Simulation summary

compound  symmetry  system  theory  remark  result
Nb₅In₂(100) surface  C2/m  thickness t = 9.9 Å  hybrid DFT (HSE06)  doubtful: it includes the strain energy of another functional's geometry  surface energy 2.1 J/m2
Pb₃SnS₄  R3̄m  neutral Snᵢ, 32-atom supercell  DFT (LDA)  -  net spin moment of the cell 0.000 μB; largest spin moment on one atom 0.000 μB